Simulation summary

1. CuCd2ScTe4 in I-42m: HSE06 D_calc 5.313 g/cm³, mean nearest-neighbour distance 2.706 angstrom, a 6.426 angstrom, c-axis lattice parameter 12.77 angstrom, average distance from the Sc site to its 4 nearest neighbors 2.805 angstrom
2. Y9Al3SO2 in P-3m1: LDA (remark: doubtful: it includes the strain energy of another functional's geometry) E_form -1.3 eV per atom